[HSE] rhombohedral germanium telluride, Pt interstitial (remark: a lower state may be missing; a further charge may be stable; this method missed its lab check): stable dopant charge state q (the only one) = 0.00 e
[DD-RSH-CAM] zinc telluride, Mg atom occupying a Zn lattice site: stable dopant charge state q (the only one) = 0.00 e